Calculated properties

| formula | space group | method | remark | enthalpy of mixing ΔH_mix from the P3̄m1 end members Cs₆OTe₂ and Cs₆OS₂ [meV atom⁻¹] |
|---|---|---|---|---|
| Cs₆OTeS | P3m1 | PBEsol+D3(BJ) | doubtful: the cell and its end members may not have kept one structure | 13.05 |